Calculated properties

Si0.5Ge0.5(100)-(2×1), with one H on each dimer atom, then modified (added HF: 2.4 per nm²), recoil ejection of F from the surface, kick along the outward normal to the F atom, which has 1 F-Si bond to the surface and is outermost, 1.22 nm² cell at 0 K by r2SCAN+rVV10 on r2SCAN geometries (remark: not checked against measurements) → energy cost of removing a neutral fluorine atom with all atomic positions fixed 6.74 eV
cleavage of the Si–O bond in the cluster model Si(NH2)(OH)2–OSiH3 of silicon oxynitride by OH⁻ and N(CH3)4⁺ in water, 3 more waters included explicitly, 1 mol dm⁻³ etchant with its components already associated, proceeds associatively by PBE0-D3(BJ)/SMD//B3LYP-D4 (remark: this method missed its lab check; the change with temperature is unreliable) → log10 k (Eyring, per bond, k in s⁻¹, 80 °C, 1 M preassociated etchant) 4.0
protonolysis reaction Ru(OH)Cl3(g) + H2O(g) → Ru(OH)2Cl2(g) + HCl(g) by transition-state theory with Eckart tunneling on PW6B95-D3(BJ)//ωB97X-D3(BJ) (remark: the same calculation in ωB97M-V missed its lab check on rates) → log₁₀ of the rate coefficient in cm³ molecule⁻¹ s⁻¹ at 100 °C in the high-pressure limit -15.7, log₁₀ of the rate coefficient in cm³ molecule⁻¹ s⁻¹ at 200 °C in the high-pressure limit -15.3, log₁₀ of the rate coefficient in cm³ molecule⁻¹ s⁻¹ at 300 °C in the high-pressure limit -14.9, log₁₀ of the rate coefficient in cm³ molecule⁻¹ s⁻¹ at 400 °C in the high-pressure limit -14.7
clean C54-TiSi2(001), Cl atom (in Cl2MoO; bonded to Mo, and to Ti of the surface; Cl-Mo 2.41 Å, Cl-surface Ti 2.46 Å) of reacted MoOCl4 (split into Cl2Mo (on Si and Ti), O (on Si and Ti) and 2 × Cl (on Ti)), coverage 0.64 × 10¹⁴ cm⁻² by PBEsol ΔSCF on r2SCAN+rVV10 geometries (remark: not checked against measurements; the thin slab distorts; the surface is metastable, as it has a lower form; other products may be lower) → BE(Cl 2p3/2) + Φ(adsorbate-free surface) − BE(Cl 2p3/2, Cl bonded to Mo in MoOCl4 gas) -2.94 eV
the reaction H2* → 2 H* on Si-terminated tetragonal MoSi2(112) precovered with 8.1 Cl per nm², 1.24 nm² cell by harmonic transition-state theory on r2SCAN+rVV10//rev-vdW-DF2 (remark: the same calculation in rev-vdW-DF2 missed its lab check on clean surfaces' barriers; the layer has a lower arrangement that the search missed; the surface itself rearranges; counts from the reactant's rearranged layer; may include a further rebuilding of the surface; DFT didn't follow the whole path) → base-10 logarithm of the reaction probability per incident gas molecule at 300 °C, if not blocked by the layer -7.4
SiH2Cl2 on β-Si3N4(0001) with 6.0 Si-H and 6.0 NH per nm², molecular adsorption, coverage 0.67 nm⁻² by r2SCAN+rVV10 → shortest nonbonded Cl···H distance between adsorbate Cl and surface H 2.85 Å, largest change in Si-Cl bond length on adsorption 0.014 Å, largest change in Si-H bond length on adsorption -0.012 Å
the gas-phase protolysis MoO2(acac)2 + CH3CH(CH3)OH → MoO2(CH3CH(CH3)O)(acac) + Hacac, Hacac: acetylacetone (enol), acac: acetylacetonate by PBE0-D3(BJ)//ωB97X-D3(BJ) (remark: the same calculation in ωB97M-V missed its lab check on transition metals' reaction enthalpies) → enthalpy change from reactants to products at 298 K 12.7 kJ/mol
HCOO(ads) on Ru(0001) at a preadsorbed TMM coverage of 2.9 nm⁻², 1.02 nm² cell, tmm: trimethylenemethane by rev-vdW-DF2 → shortest O-Ru distance (adsorbate O, surface Ru) 2.13 Å, intra-adsorbate O–C bond length 1.26 Å, intra-adsorbate C–H bond length 1.11 Å
an extra Ge atom in amorphous Ti38B25N37, relaxed from the largest voids, mean over sites by RPBE on r2SCAN geometries (remark: not checked against measurements; a learned potential made the glass) → E_sol (ref. bulk Ge) 1.89 eV
4H-carborundum, Be atom occupying a Si lattice site (BeSi), 4H polytype, charge 0, C1 symmetry, local vibrational mode: the highest of 2, mainly a stretch of C-Be, in a phonon gap by r2SCAN meta-GGA (remark: its lab check passed, but had no case like this; the ground state's spin is unsure) → harmonic wavenumber ν̃ 720 cm-1, harmonic LVM frequency ω with ¹³C instead of ¹²C at one C neighbor 1.78 Å from the defect Be atom 704 cm-1
non-crystalline In-Zn oxide of metal composition In:Zn = 1:2, O atom (bonded to 3 In and 1 Zn; 3.19 Å from the defect) at an O vacancy holding one H (charge +1; as H on metal; the missing O was bonded to 2 In and 2 Zn; nearest metals Zn at 2.0 Å, In at 2.1 Å, Zn at 2.1 Å, In at 2.5 Å and Zn at 2.9 Å) by HSE06 on r2SCAN geometries (remark: such values missed their lab check; a learned potential made the glass) → ¹⁷O NMR quadrupolar coupling parameter C_Q -3.62 MHz
non-crystalline In-Ga oxide of metal composition In:Ga = 3:1, In atom (bonded to 6 O; 3.72 Å from the defect) at an O vacancy (charge 0; the missing O was bonded to 4 In; nearest metals In at 1.7 Å, In at 2.2 Å, In at 2.4 Å, In at 2.8 Å and In at 3.3 Å) by LAK on r2SCAN geometries (remark: such values missed their lab check, which had only other elements; a learned potential made the glass; it may ionize in a larger cell) → C_Q (e²qQ/h) of ¹¹⁵In -208 MHz